First-principles data

- Sc<sub>2</sub>CBr (R-3m), substrate: Mg(0001): DFT (r2SCAN) misfit strain for the best simple lattice match to Mg(0001) 9.0 %, strain ε of the best symmetry-retaining coincidence lattice with Mg(0001) 5.0 %, epitaxial strain on Mg(0001) (best simple symmetry-preserving lattice match) 9.0 %, smallest commensurate supercell area on Mg(0001) with at most 2% strain 113 Å²